Computed values

Within RPBE on r²SCAN+rVV10 geometries, one Y atom on free-standing monolayer 1H-MoSe2 with one Se vacancy in the upper face (remark: not checked against measurements) is found to have a through-sheet diffusion barrier from above, starting at the landing site of 4.97 eV and a penetration barrier from below, relative to the landing site of 2.03 eV.